DFT results

A (10-10) slab of Ca2MgAg3 (space group P-3m1) (slab thickness = 13.0 Å) was studied in vdW-DF2, where its work function equals 2.90 eV. Within PBEsol, a (101) slab of Ta4VMn5 (space group P4/mmm) (slab thickness = 5.9 Å) is found to have a work function of 4.05 eV. A (001) slab of La2Au (space group Pnma) (slab thickness = 18.8 Å) was studied in HSE03, where its work function equals 2.52 eV. A sheet of 2H-NbTe2 (space group P63/mmc) (1 layer) was studied in HSE06+D3(BJ), where its work function equals 5.19 eV.